crystal  space group  case  functional  remark  result  lab value
CrMoN₂  No. 25  -  DFT-PBE  doubtful  cell volume per atom 9 Å³ per atom  -
Ti₆SeS₅  No. 187  -  DFT-PBEsol  -  N(E) within ~0.4 eV of E_F 0.568 states/eV per atom  -
CoNiAl₅  No. 8  (010) facet, 7.0 Å thick film  DFT-PBEsol  -  mean nearest-neighbor separation 2.417 angstrom; film thickness measured between the outermost atomic centers 7.160 angstrom; shortest interatomic contact 2.354 angstrom  -
MgSnO₂  No. 6  In replacing Mg (In_Mg) (site 2 of 3), 1 of 6 replaced  r2SCAN+rVV10  doubtful: it includes the strain energy of another functional's geometry  energy of substitution 3.5 eV  -
AgCuNiSn  No. 216  -  DFT-PBE  -  elastic stiffness c44 58.23 GPa  -
ordered Cd₀.₅Zn₀.₅S  No. 156  (112̄0) facet, 3.9 Å thick film  DFT-PBEsol  -  valence band maximum below the vacuum level 6.3 eV  -
dolomite CaMgC₂O₆  -  -  revTPSS  doubtful: it includes the strain energy of another functional's geometry  ΔE_f -2.2 eV/atom  formation enthalpy -2326.3 kJ/mol (298.15 K)
Ba3Zr2O7  I4/mmm  neutral O vacancy (site 3 of 3), 24-atom cell, from the pure elements  r2SCAN+rVV10  doubtful: it includes the strain energy of another functional's geometry  E_form 6.6 eV  -